DFT results

CrF$_{3}$ [R$\bar{3}$c, no. 167]
functional: r2SCAN+DMFT at 600 K
mean long-time local moment on chromium in dynamical mean-field theory: 2.94 μ_B

Ca$_{3}$Mo$_{2}$O$_{7}$ [Cmc2$_{1}$, no. 36]
functional: HSE
calculated lowest direct bandgap: 1.64 eV

TiAl$_{2}$Si [I4/mmm, no. 139]
functional: PBEsol+DMFT at 600 K with a fixed double counting, paramagnetic
charge gap of the paramagnetic DMFT solution: 0.0 eV
m*/m$_{band}$ (DMFT): 1.12
electronic specific heat coefficient γ per formula unit from dynamical mean-field theory: 5.4 mJ/(mol K²)
largest instantaneous local magnetic moment along one axis from DMFT: 1.65 μ_B
DMFT long-time local moment along one axis in the paramagnetic state, maximum over sites: 0.13 μ_B

EuPdHg$_{2}$ (130) surface [Cmcm, no. 63]
functional: r2SCAN+rVV10
E$_{surf}$: 0.99 J/m2